Q: What does HISS give for O_i in amorphous InGaZnO4 with a low mass density of 5.24 g/cm³ (peroxo site, q = 0 geometry: d(O–Ga) = 1.93 Å, d(O–In) = 2.28 Å, d(O′–Zn) = 1.96 Å, d(O′–In) = 2.22 Å) (remark: a learned potential made the glass; not checked against measurements, and a related check on crystals missed; one site in one model)?
A: The transition level below conduction band (0/-2) is 1.26 eV and the transition level above valence band (0/-2) is 2.02 eV.

Task: estimate the ωB97M-V//r²SCAN+rVV10 result for the reaction O-H* + RuCp2 → O-Ru(C5H5)* + CpH (RuCp2 = bis(cyclopentadienyl)ruthenium) at a full inhibitor layer of butylphosphonic acid (bound by BuPO3H2 + OH* → PC4H10O3* + H2O; 0.7 per nm²) on methylated a-SiO2 representing SiOCH, with surface densities of 2.8 nm⁻² for Si-CH3 and 1.4 nm⁻² for OH (1.45 nm² supercell) (remark: not checked against measurements; one patch of a glass that a learned potential made; the slab may have a lower form).
Answer: transition-state energy (relative to the separated reactants) 2.13 eV, activation barrier (from the adsorbed state) 2.95 eV, shift of the transition-state energy by the inhibitor (inhibited less uninhibited surface, each at its best site) 0.48 eV, reaction energy (from the separated reactants to the adsorbed products) 1.26 eV and reaction energy (from the separated reactants to the separated products) 2.65 eV